Calculated properties

a-In-Ga-O (cation ratio In:Ga = 1:1), Ga atom (bonded to 4 O at 1.82 to 1.96 Å), defect-free, quenched sample 1 / r²SCAN with semicore states (remark: such values missed their lab check; a learned potential made the glass) / ⁷¹Ga quadrupole coupling C_Q (eQV_zz/h) 25.8 MHz